Calculated properties

Q: What does r2SCAN meta-GGA give for PtNi2Si (I-4m2)?
A: The near-Fermi-level density of states (DOS, window half-width ≈ 0.2 eV) is 0.623 states/eV per atom and the mean Fermi velocity ⟨v_F⟩ is 3.878 10⁵ m/s.

Q: What does HSE06 hybrid DFT give for V3Mo3Si2 (R32) (+5.4% shear strain between [1-100] and [0001])?
A: The near-Fermi-level density of states (DOS, window half-width ≈ 0.2 eV) is 0.280 states/eV per atom, the E(ε) − E(0) is 18.52 meV per atom and the σ_shear is 8.138 GPa.

Task: estimate the r²SCAN+rVV10 result for titanium diselenide (TiSe₂) (P6₃mc).
Answer: near-Fermi-level density of states (DOS, window half-width ≈ 0.2 eV) 0.265 states/eV per atom and relative energy (octahedral 1T polymorph taken as zero) 5.84 meV per atom

Task: estimate the SCAN result for NiMoSb₂ (P6₃/mmc).
Answer: near-Fermi-level density of states (DOS, window half-width ≈ 0.2 eV) 0.425 states/eV per atom

Q: What does DFT-LDA give for AuAg (P2₁/m)?
A: The near-Fermi-level density of states (DOS, window half-width ≈ 0.2 eV) is 0.261 states/eV per atom and the mean Fermi velocity ⟨v_F⟩ is 11.56 10⁵ m/s.

Task: estimate the DFT (PBEsol) result for Ta₅Al₂C₃ (R-3m).
Answer: near-Fermi-level density of states (DOS, window half-width ≈ 0.2 eV) 0.202 states/eV per atom

Q: What does AM05 give for Cr₄WC₄N (R-3m)?
A: The near-Fermi-level density of states (DOS, window half-width ≈ 0.2 eV) is 0.879 states/eV per atom, the spin polarisation in the vicinity of the Fermi level is 41.06 % and the largest local magnetic moment (spin contribution) is 1.886 μB.

Q: What does DFT (PBEsol) give for Fe₅Ga₂Al (I4/mmm) (treated as non-magnetic)?
A: The near-Fermi-level density of states (DOS, window half-width ≈ 0.2 eV) is 1.597 states/eV per atom and the energy difference E − E(FM start) is 121.2 meV per Fe atom.

Task: estimate the DFT (PBEsol) result for LuFeNSe (P4/mmm) (remark: not the ground state).
Answer: near-Fermi-level density of states (DOS, window half-width ≈ 0.2 eV) 0.991 states/eV per atom, mean Fermi velocity ⟨v_F⟩ 2.476 10⁵ m/s, spin polarisation in the vicinity of the Fermi level -67.79 %, polycrystalline shear modulus in the Voigt-Reuss-Hill approximation 59.54 GPa, Young's modulus E in the Hill approximation 152.5 GPa and elastic constant C11 274.7 GPa

Q: What does DFT (PBEsol) give for WSi (P2₁3)?
A: The near-Fermi-level density of states (DOS, window half-width ≈ 0.2 eV) is 0.579 states/eV per atom, the polycrystalline shear modulus in the Voigt-Reuss-Hill approximation is 135.5 GPa, the Young's modulus E in the Hill approximation is 344.6 GPa, the elastic constant C11 is 429.5 GPa, the elastic constant C12 is 162.2 GPa and the elastic constant C44 is 136.8 GPa.

Task: estimate the r²SCAN-L result for Sn₄CGe₃ (P3m1) (applied [0001]–[1-100] shear of +5.4%).
Answer: near-Fermi-level density of states (DOS, window half-width ≈ 0.2 eV) 0.237 states/eV per atom

Task: estimate the MS0 result for Pd₂Te (P6₃/mmc).
Answer: near-Fermi-level density of states (DOS, window half-width ≈ 0.2 eV) 0.561 states/eV per atom

Q: What does r2SCAN meta-GGA give for Y₂CoNi₄Si₃ (P-4m2)?
A: The near-Fermi-level density of states (DOS, window half-width ≈ 0.2 eV) is 0.626 states/eV per atom, the spin polarisation in the vicinity of the Fermi level is -10.74 % and the largest local magnetic moment (spin contribution) is 1.933 μB.

Q: What does HSE06 hybrid DFT give for BaMnNiP₂ (I-4m2)?
A: The near-Fermi-level density of states (DOS, window half-width ≈ 0.2 eV) is 0.247 states/eV per atom.

Task: estimate the DFT-LDA result for InGa₂Se₄ (P-42m) (biaxial ε_∥ = +2.4%, (100) plane).
Answer: near-Fermi-level density of states (DOS, window half-width ≈ 0.2 eV) 0.362 states/eV per atom, E(ε) − E(0) 1.743 meV per atom and avg. in-plane stress (+ = tension) 0.349 GPa

Task: estimate the DFT-LDA result for Zr3C2 (P4/mbm) (on the lattice of Zr3B2).
Answer: near-Fermi-level density of states (DOS, window half-width ≈ 0.2 eV) 0.724 states/eV per atom

Task: estimate the DFT (PBEsol) result for SrMgPt4Sn2 (R-3m) (+1% uniaxial strain along [0001]).
Answer: near-Fermi-level density of states (DOS, window half-width ≈ 0.2 eV) 0.350 states/eV per atom

Q: What does PBEsol+SOC give for D03 triiron aluminide (biaxial ε_∥ = +1%, (111) plane)?
A: The near-Fermi-level density of states (DOS, window half-width ≈ 0.2 eV) is 0.885 states/eV per atom, the largest local magnetic moment (spin contribution) is 2.331 μB and the magnitude of the largest atomic orbital magnetic moment is 0.063 μB.
Experimentally, unstrained Fe3Al (DO3, Fm-3m) has an ordered moment of 2.18 μB (for Fe, 300 K, Fe_II site, spin moment, corrected to perfect atomic order).

Task: estimate the PBEsol+SOC result for Co₂PtNi (P4/mmm).
Answer: near-Fermi-level density of states (DOS, window half-width ≈ 0.2 eV) 1.053 states/eV per atom, largest local magnetic moment (spin contribution) 1.737 μB and magnitude of the largest atomic orbital magnetic moment 0.094 μB

Q: What does HSE06 hybrid DFT give for Pd₂NiSi₄ (C2/m) (ε_[100] = -1.6%, uniaxial)?
A: The near-Fermi-level density of states (DOS, window half-width ≈ 0.2 eV) is 0.266 states/eV per atom, the E(ε) − E(0) is 1.206 meV per atom and the stress along the uniaxial loading direction (positive for tension) is -1.607 GPa.

Task: estimate the DFT (PBEsol) result for MnCoCdSi (P4mm) (biaxial ε_∥ = +2.4%, (100) plane).
Answer: near-Fermi-level density of states (DOS, window half-width ≈ 0.2 eV) 0.415 states/eV per atom, mean Fermi velocity ⟨v_F⟩ 4.030 10⁵ m/s, spin polarisation in the vicinity of the Fermi level -5.10 %, largest local magnetic moment (spin contribution) 2.536 μB, E(ε) − E(0) 12.80 meV per atom and avg. in-plane stress (+ = tension) 6.378 GPa

Q: What does r²SCAN+rVV10 give for BaPtHgGa2 (I-4m2)?
A: The near-Fermi-level density of states (DOS, window half-width ≈ 0.2 eV) is 0.507 states/eV per atom.

Q: What does MS-PBEl give for Al4NAs2Sb (R3m) (remark: doubtful: differences from other cells or methods may come from unequal k-meshes, smearings or other settings)?
A: The near-Fermi-level density of states (DOS, window half-width ≈ 0.2 eV) is 0.093 states/eV per atom.

Q: What does r2SCAN meta-GGA give for LaZr₂Ru₂ (I4/mmm) (remark: doubtful)?
A: The near-Fermi-level density of states (DOS, window half-width ≈ 0.2 eV) is 0.836 states/eV per atom.